Computed values

[optB88-vdW] Ru, -1% biaxial strain in the (0001) plane (remark: without LO-TO splitting): top zone-centre optical mode = 250 1/cm
[PBE] Ge9Sn [R3m] (remark: without LO-TO splitting): top zone-centre optical mode = 267 1/cm